DFT results

r2SCAN+rVV10 run on monolayer MoS2, after adsorbing 11.5 O per nm², 1.40 nm² cell (remark: a rebuilt layer, which a real surface needn't reach; from a provisional projection) finished: mean ICOHP of the intact back bonds to S before the modification (surface Mo bonded to 1 O of the added atoms) = -3.46 eV, mean ICOHP of the intact back bonds to S after the modification (surface Mo bonded to 1 O of the added atoms) = -3.55 eV